Crystal & Space group & Case & Functional & Remark & Result \\
\hline
A-type La$_2$O$_3$ & - & $\mathrm{N_{O}}$-$\mathrm{Si_{La}}$ complex, charge 0, at a 4-fold site of O, C1 but nearly Cs symmetry, local vibrational mode: the 2nd highest of 5 & HSE06 at r2SCAN's lattice & its lab check passed, but had no case like this & harmonic wavenumber 802 cm-1 \\
monoclinic HfO2 & P21/c & Nb on Hf's site next to Sc on Hf's site, charge -1, spin 1/2, about C1 symmetry, nucleus: Sc with 7 O at 2.06 to 2.31 Å, part of the defect, 3.85 Å from the atom with the most spin & HSE06 & not checked against measurements & quadrupole coupling eQVzz/h of ⁴⁵Sc -8.51 MHz; field-gradient asymmetry η 0.88 \\
amorphous mixed oxide of indium, gallium and zinc in the atomic proportions 4:1:1 & - & Zn atom (bonded to 4 O; 2.31 Å from the defect) at an O vacancy holding two H (charge +2; as one H on metal and a hydroxyl; the missing O was bonded to 3 In and 1 Zn; nearest metals In at 2.1 Å, In at 2.3 Å, Zn at 2.3 Å, In at 2.6 Å and Ga at 3.3 Å) & r2SCAN & such values missed their lab check; a learned potential made the glass & quadrupole coupling C_Q of ⁶⁷Zn 46.9 MHz; field-gradient asymmetry η 0.85 \\
the aqueous cleavage of the Ge-N bond of Ge(OH)3-NHGeH3 (a cluster model of germanium oxynitride) by H2O2 (keeping its O-O bond) & - & 3 further explicit waters, etchant at 1 mol/L, associative path & ωB97M-V/SMD//B3LYP-D4 & this method missed its lab check & electronic energy of the third intermediate relative to the separated reactants (adduct) -78.0 kJ/mol; electronic energy of the fourth transition state relative to the separated reactants (Ge-N breaks) -31.3 kJ/mol; electronic energy of the product complex relative to the separated reactants -77.2 kJ/mol \\
gas-phase conversion of Ta(CH$_3$)$_3$Cl$_2$ to Ta(HCOO)(CH$_3$)$_3$Cl via protonolysis by HCOOH with release of HCl & - & - & ωB97M-V//ωB97X-D3(BJ) & - & Eckart tunneling factor at the highest transition state (100 °C) 1; Eckart tunneling factor at the highest transition state (200 °C) 1; Eckart tunneling factor at the highest transition state (300 °C) 1; Eckart tunneling factor at the highest transition state (400 °C) 1 \\
amorphous Ga-Zn-O with Ga:Zn = 5:1 & - & O atom (bonded to 3 Ga; 3.43 Å from the defect) at interstitial H (charge -1; as a hydroxyl; nearest metals Zn at 2.5 Å, Ga at 2.5 Å, Ga at 2.5 Å, Ga at 2.6 Å and Ga at 2.8 Å) & r2SCAN & not checked against measurements; a learned potential made the glass; metals trap two of the electrons; includes a lasting rearrangement of the glass; without the cell's charged background, about 0.2 eV higher per unit of positive charge; with the core hole its sign may differ & initial-state O 1s binding-energy shift (relative to its element's mean in the defect-free film) -0.13 eV; initial-state O 1s binding-energy shift (relative to the same atom without the defect) -0.11 eV \\
3C-SiC (F-43m) with V on 3.12% of the C sites (1.5×10²¹ cm⁻³) & - & periodic array of neutral dopants, at the undoped r2SCAN lattice, site symmetry 3m, no spin-orbit coupling & TASK on r2SCAN geometries & not checked against measurements; the valence band edge is ill-defined & theoretical mean energy of the lowest majority-spin impurity band in the gap (above the valence band edge) 0.29 eV; theoretical bottom of the lowest majority-spin impurity band in the gap (above the valence band edge) 0.10 eV; theoretical top of the lowest majority-spin impurity band in the gap (above the valence band edge) 0.45 eV; filling of the lowest majority-spin impurity band in the gap 100 %; share on V of the lowest majority-spin impurity band in the gap 47 %; share on V's neighbors of the lowest majority-spin impurity band in the gap 17 % \\
amorphous In-Zn oxide (In:Zn = 5:1) & - & In atom (bonded to 6 O at 2.08 to 2.31 Å), defect-free, quenched sample 6 & r2SCAN & such values missed their lab check, which had only other elements; a learned potential made the glass & quadrupole coupling C_Q of ¹¹⁵In -291 MHz; field-gradient asymmetry η 0.28 \\
reaction SiH$_3$N(CH$_3$)$_2$* → N(CH$_3$)$_2$* + SiH$_3$* on Si-terminated C54-TiSi$_2$(111) precovered with 8.8 CH$_3$ per nm² & - & supercell area of 1.36 nm² & harmonic transition-state theory on rev-vdW-DF2 & this method missed its lab check on clean surfaces' barriers; the barrier may be far too high, as the path may not begin at the reactant's lowest pose; the surface itself rearranges; the layer rearranges into a higher form than its reference, and a lower one may exist; may include a further rebuilding of the surface; the barrier may be far too high, as the top wasn't joined to the reactant; no saddle, as the path falls straight to the products; may be too fast, as any rise to the separated fragments isn't counted & log10 of the reaction probability per collision from the gas (300 °C, if the layer doesn't block it) -23.1 \\
GaN & - & $\mathrm{Pb_{Ga}}$ defect, defect charge of -1 & HSE06 & - & on-site force constant of Pb (in any direction) 14.6 eV/Å² \\
MoS$_2$ & - & PKA on the S sublattice, 2H polytype, coordinated by 3 Mo, 150-atom supercell, T = 0 K, r2SCAN+rVV10 lattice parameters, recoil direction about 3° from [10$\bar{1}$0] and 65° from the direction to a bonded neighbor, impact parameter 1.4 Å with the Mo atom 3.7 Å ahead, single trajectory at a recoil energy of 15.7 eV & r2SCAN molecular dynamics & - & distance of the struck atom from its site (at 38.71 fs) 2.59 Å; distance of the struck atom from its site (at 61.2 fs) 3.25 Å; distance of the struck atom from its site (at 87.09 fs) 3.58 Å; distance of the struck atom from its site (at 134.46 fs) 3.44 Å; distance of the struck atom from its site (at 198.56 fs) 3.89 Å; distance of the struck atom from its site (at 299.13 fs) 3.73 Å \\
a C dangling bond (backed by three Si, a C adatom over a second-layer C) near the interface of SiO2 on the polar faces of 4H-SiC & - & 0.5 Å into the amorphous SiO2 from interface 1, the Si face, (0001), of 4H-SiC against SiO2, total charge +1, reaction: among the atoms of C-H + H in a bond of the channel, a step that breaks C-H, Si-C and Si-H and forms C-Si and C-H & HSE06 & one path at one site in one model; a more direct path may be much lower; this method missed its lab check & energy of the transition state relative to the neutral dangling bond alone, H2 in the gas and a hole at the valence edge of 4H-SiC -1.03 eV \\
COOH adsorbed on Al/Ru-terminated RuAl(110) & - & - & rev-vdW-DF2 & - & net Bader charge on the adsorbate -0.45 e; work function change on adsorption (one adsorbate per 1.01 nm²) 0.22 eV; highest harmonic wavenumber of the adsorbate 3550 cm-1 \\
amorphous-phase TiO$_2$ & - & reaction Ti-O + H2S → Ti-SH + H-O of one molecule with one Ti-O bond, attack on the Ti of an TiO6 unit at one 1.88 Å bond chosen for a low saddle point, leaving O shared by 3 Ti at 94° and 131° to that bond & PBE0-D3(BJ) on r2SCAN+rVV10 geometries & the same calculation in r2SCAN+rVV10 missed its lab check on reaction energies; a learned potential made the glass; other bonds change too; the search is unsure in glasses with a metal; the attacked bond doesn't fully break; includes a lasting rearrangement of the glass & reaction energy (from the free gas and the empty glass, negative if favourable) 0.07 eV \\
O vacancy near the interface of HfO$_2$ on SiO$_2$ on Si(001) & - & d = 0.8 Å into a-SiO$_2$ from the second SiO$_2$–HfO$_2$ interface (#3), site coordinated by 2 Hf and 1 Si & HISS & one site in one model; the defect moves or rebonds away from this site; not converged with the cell's size; the same calculation in HSE06 missed its lab check & effective correlation energy U (charge +1) -1.16 eV \\
aqueous-phase rupture of the Hf–N linkage in Hf(OH)$_3$-NH$_2$, a molecular model of surface-oxidised hafnium nitride, by water alone & - & microsolvated by 3 additional waters, hydrolysis in pure water & LC-ωPBE-D3(BJ)/SMD//B3LYP-D4 & this method missed its lab check; the change with temperature is unreliable; the metal has fewer neighbors than in many solids, so may react far more easily than its film; the metal may hold too few waters; ωB97M-V's barriers on metals are below measured ones & log10 of the Eyring rate per bond in s⁻¹ (80 °C, in pure water) 4.9; log10 of the Eyring rate per bond in s⁻¹ (160 °C, in pure water) 6.4 \\
reaction CoCp(CO)2* → Co(cyclo[CCHCHCHCH])(CO)2* + H* on Si-terminated CoSi2(111) precovered with 6.1 Co per nm² & - & supercell area of 1.49 nm² & r2SCAN+rVV10//rev-vdW-DF2 & the same calculation in rev-vdW-DF2 missed its lab check on clean surfaces' barriers; may include the slab's own magnetism; an adsorbed state may be short-lived; it may split as it lands & activation barrier from the adsorbed reactant 0.40 eV \\
HfN & Fm$\bar{3}$m, No. 225 & freestanding 1.8 nm thick membrane with (100) surface orientation, made, at 300 K, for charge transport in the [001] direction in a slab of 8 atomic planes & RPBE on rescaled r2SCAN geometries & not checked against measurements & ballistic conductance per width (Fermi level shifted by -0.2 eV) 20.6 G₀/nm; ballistic conductance per width (Fermi level shifted by -0.1 eV) 20.6 G₀/nm; ballistic conductance per width (Fermi level shifted by +0.1 eV) 20.8 G₀/nm; ballistic conductance per width (Fermi level shifted by +0.2 eV) 21.4 G₀/nm \\
amorphous mixed oxide of indium, gallium and zinc in the atomic proportions 4:2:3 & - & O atom (bonded to 2 In, 1 Ga and 1 Zn; to 1 In, 1 Ga and 1 Zn without the defect; 3.39 Å from the defect) at an O vacancy (charge 0; the missing O was bonded to 1 In, 1 Ga and 1 Zn; nearest metals Ga at 1.7 Å, Zn at 1.9 Å, In at 2.4 Å, Zn at 3.0 Å and Zn at 3.5 Å) & r2SCAN & such values missed their lab check; a learned potential made the glass & quadrupole coupling C_Q of ¹⁷O -2.38 MHz; field-gradient asymmetry η 0.72 \\
clean germanium (100) surface with p(2×2) dimer buckling & - & band of the N-C stretch of CH3 bonded to N (mixed with the N-C stretch of CH2 bonded to C and N; rock of CH3 bonded to C; the highest in wavenumber of 3 such; one mode per cell) at the reacting site after the step Hf(NEtMe)4 → Hf(NEtMe)3* + NEtMe*, 1.3 nm² surface cell & rev-vdW-DF2 & not checked against measurements; the product may have lower forms & infrared intensity (per cell, field normal to the surface) 0.2 km/mol \\
otherwise uncovered (110) surface of GaAs & - & reaction CH3* + H* → CH4(g) (recombinative desorption) at two bonded surface atoms (In-CH3 and As-H), 1.35 nm² supercell & transition-state theory on rev-vdW-DF2//r2SCAN+rVV10 & r2SCAN+rVV10 missed its lab check on barriers; a higher saddle may lie on the way & log10 of the rate constant of crossing the barrier in s⁻¹ (400 °C) 2.2; log10 of the rate constant of crossing the barrier in s⁻¹ (550 °C) 4.2; log10 of the rate constant of crossing the barrier in s⁻¹ (700 °C) 5.5 \\
alpha-quartz GeO$_2$ & P3$_1$21, No. 152 & $\mathrm{F_{O}}$-$\mathrm{Va_{O}}$ complex, ground-state configuration in each charge state & HSE06 & its two charges lie on unlike sites or axes; not checked against measurements & transition level above valence band (+1/-1) 4.18 eV; pressure coefficient of the transition level's height above the valence band (+1/-1) -18 meV/GPa; pressure coefficient of the transition level's depth below the conduction band (+1/-1) 74 meV/GPa \\
amorphous mixed oxide of indium, gallium and zinc in the atomic proportions 2:3:1 & - & O atom (bonded to 2 In, 1 Ga and 1 Zn; 3.59 Å from the defect) at an O vacancy (charge +2; the missing O was bonded to 1 In and 2 Ga; nearest metals In at 1.9 Å, Ga at 2.5 Å, Ga at 2.6 Å, Ga at 3.0 Å and Ga at 3.3 Å) & HSE06 on r2SCAN geometries & such values missed their lab check; a learned potential made the glass & quadrupole coupling C_Q of ¹⁷O 4.34 MHz \\
α-Al2O3 & R-3c & Ge on Al's site next to Mg on Al's site, charge 0 & r2SCAN & - & Bader charge of O (mean over 3 atoms 1.5 Å from the defect's centre) -1.55 e; Bader charge of O (mean over 3 atoms 2.8 Å from the defect's centre, the lower in value of 2 sorts there) -1.66 e; Bader charge of O (mean over 3 atoms 2.8 Å from the defect's centre, the higher in value of 2 sorts there) -1.55 e; Bader charge of Al (mean over 3 atoms 2.8 Å from the defect's centre) 2.52 e; Bader charge of Al (mean over 2 atoms 2.9 Å from the defect's centre) 2.52 e \\
C & Fd$\bar{3}$m, No. 227 & $\mathrm{Ge_{C}}$-$\mathrm{Mg_{C}}$ complex, ground-state configuration in each charge state & DD-r2SCAN & - & lowest principal value of the elastic dipole (positive if it expands the crystal) (charge -1, Fermi level at the valence band top) 38.8 eV; middle principal value of the elastic dipole (positive if it expands the crystal) (charge -1, Fermi level at the valence band top) 63.4 eV; highest principal value of the elastic dipole (positive if it expands the crystal) (charge -1, Fermi level at the valence band top) 64.9 eV \\
polar Pca2_1 HfO$_2$(001) slab between the O faces of two IrO$_2$(100) electrodes shorted together & - & 8 cation planes thick, rutile IrO2 strained to fit the film, abrupt single-domain model, polarization counted from cubic fluorite, polarized from bottom to top, with one O moved from the film's outermost layer into the electrode at the bottom interface, one per 79 Å², neutral cell & r2SCAN+rVV10 & not checked against measurements; the electrode is strained by up to 5.1%; the film became distorted at an interface & distance from the emptied site to the nearest O (after relaxation) 1.90 Å; distance from the emptied site to the nearest Hf (after relaxation) 2.09 Å; distance from the moved O to the nearest O (after relaxation) 1.43 Å; distance from the moved O to the nearest Ir (after relaxation) 1.90 Å \\
Hf at the bcc Mo Σ19 (116)[1$\bar{1}$0] symmetric tilt boundary & - & one segregated atom for every 0.61 nm² of boundary & RPBE & only its sign in r2SCAN was checked against measurements & Rice-Wang change in the work of separation per solute atom (negative if embrittling) (solute at its most stable site on either fracture surface) 0.36 eV \\
H2O2 adsorbed on bare rutile SnO2(110) & - & coverage 0.78 per nm², reacted: split into O2H (on Sn) and H (on O), 1 O-H bond opened & rev-vdW-DF2//r2SCAN+rVV10 & depends on the slab's thickness; other products may be lower & reactive adsorption energy from the gas (negative if exothermic) -1.88 eV \\
Rh & Fm-3m & Ti-O pair (Ti on Rh's site and interstitial O), 108-site supercell, 1.87 Å apart, sharing no host neighbours, O beside 3 Rh & r2SCAN & - & shortest O-Rh distance 1.92 Å \\
Pca2₁ HfO$_2$ with 6.25% Mg on cation sites, compensated by vacancies on 3.12% of O sites & - & biaxially strained (+2%) (111) film, single Hf$_{30}$Mg$_2$O$_{62}$ SQS, coherent polarization reversal through the tetragonal structure & r2SCAN+rVV10 & not checked against measurements; the tetragonal structure is distorted & switching barrier 34.6 meV per formula unit; energy of the reversed state relative to the start, with the dopants left in place -3.4 meV per formula unit; spontaneous polarization (half the charge switched along c) 42.3 μC/cm²; spontaneous polarization (normal to the film) 24.0 μC/cm² \\
amorphous In-Ga-O with In:Ga = 2:1 & - & In atom (bonded to 6 O; 3.63 Å from the defect) at an O vacancy with one H 2.6 Å away (charge -1; as H on metal; the missing O was bonded to 3 In and 1 Ga; the metals nearest to the vacant site are In at 1.7 Å, Ga at 2.2 Å, In at 2.2 Å, Ga at 2.5 Å and Ga at 3.5 Å) & r2SCAN & not checked against measurements; a learned potential made the glass; metals trap two of the electrons, and in HSE06 such forms are almost never as stable as charge +1; without the cell's charged background, about 0.2 eV higher per unit of positive charge; with the core hole its sign may differ & initial-state In 1s binding-energy shift (relative to its element's mean in the defect-free film) -0.14 eV; initial-state In 1s binding-energy shift (relative to the same atom without the defect) -0.36 eV \\
amorphous In-Ga-O with In:Ga = 1:5 & - & O atom (bonded to 2 Ga; 2.83 Å from the defect) at an O vacancy holding one H (charge -1; as H on metal; the missing O was bonded to 1 In and 2 Ga; nearest metals Ga at 1.8 Å, In at 2.1 Å, Ga at 2.1 Å, Ga at 3.4 Å and Ga at 3.6 Å) & LAK on r2SCAN geometries & such values missed their lab check; a learned potential made the glass; metals trap two of the electrons, and in HSE06 such forms are almost never as stable as charge +1 & quadrupole coupling C_Q of ¹⁷O -4.58 MHz \\